DFT results

formula; space group; method; result
CsCeSeS; P-6m2; r2SCAN+rVV10; spontaneous magnetization 0.088 T
Sr9Pb3N2; P-3m1; DFT (r2SCAN); "spontaneous magnetization 0.023 T; spin polarization P at the Fermi energy 19 %"
InPuF6; Fm-3m; r2SCAN+U; spontaneous magnetization 0.35 T
Sr4SnRuO8; P4/mmm; DFT (r2SCAN); "spontaneous magnetization 0.12 T; spin polarization P at the Fermi energy -94 %"
Y2Fe4Co13; R3m; DFT (r2SCAN); "spontaneous magnetization 1.53 T; spin polarization P at the Fermi energy -61 %"
Sr8InGa2; C2/m; DFT (r2SCAN); "spontaneous magnetization 0.026 T; spin polarization P at the Fermi energy 93 %"
Zr4MnRu3; P4/mmm; DFT (r2SCAN); "spontaneous magnetization 0.17 T; spin polarization P at the Fermi energy 1 %"
CaInNpCl6; P-31c; r2SCAN+rVV10; spontaneous magnetization 0.16 T
CaUF6; Fm-3m; r2SCAN+U; spontaneous magnetization 0.13 T
Li3CuU2Se6; P-1; DFT (r2SCAN); "spontaneous magnetization 0.17 T; spin polarization P at the Fermi energy 100 %"
CaY12Ni6; Im-3; DFT (r2SCAN); "spontaneous magnetization 0.026 T; spin polarization P at the Fermi energy 18 %"
AcAlIO6; P312; DFT (r2SCAN); "spontaneous magnetization 0.089 T; spin polarization P at the Fermi energy 55 %"
EuScAs; I4/mmm; DFT (r2SCAN); "spontaneous magnetization 1.28 T; spin polarization P at the Fermi energy 76 %"
Ag3ThI2Cl6; C2/m; r2SCAN+rVV10; "spontaneous magnetization 0.017 T; spin polarization P at the Fermi energy -20 %"
Sr2MgNbO6; Fm-3m; DFT (r2SCAN); "spontaneous magnetization 0.091 T; spin polarization P at the Fermi energy -92 %"
Fe2Ni9Al; P4/mmm; DFT (r2SCAN); "spontaneous magnetization 1.03 T; spin polarization P at the Fermi energy -48 %"
AcNpPO2; Cmcm; DFT (r2SCAN); spontaneous magnetization 0.36 T
Li3Nb4VO12; P1; r2SCAN+U; "spontaneous magnetization 0.11 T; spin polarization P at the Fermi energy -85 %"
Rb3MnO4; C2; r2SCAN+U; spontaneous magnetization 0.14 T
HfMnNiAl5; I4mm; DFT (r2SCAN); "spontaneous magnetization 0.31 T; spin polarization P at the Fermi energy -62 %"
Rb3PuO4(OH)2·H2O; P21/c; r2SCAN+U; spontaneous magnetization 0.054 T
Ce2CuMnS5; Cmc21; DFT (r2SCAN); "spontaneous magnetization 0.39 T; spin polarization P at the Fermi energy 97 %"
V3BrCl7; Cm; r2SCAN+U+rVV10; spontaneous magnetization 0.32 T
Sr8PtGa2; C2/m; r2SCAN+rVV10; "spontaneous magnetization 0.022 T; spin polarization P at the Fermi energy 16 %"